| formula | space group | theory | ΔEf [eV atom⁻¹] |
|---|---|---|---|
| FrMgCoF6 | Imma, #74 | r2SCAN+U | -2.97 |
| Na2LiAcBr6 | R3 | r2SCAN+rVV10 | -1.94 |
| Zr4ZnGa | I422, #97 | r²SCAN | -0.35 |
| C14H19N | P-1, #2 | r2SCAN+rVV10 | -0.09 |
| Cu3GeS4 | Pmn2_1, #31 | r²SCAN | -0.42 |
| LaNiAs2 | I-4m2 | r²SCAN | -1.03 |
| Li2GaAlSi2O8·2H2O | P2_1, #4 | r²SCAN | -2.28 |
| CaV2O(PO4)2 | Pnma, #62 | r2SCAN+U | -2.79 |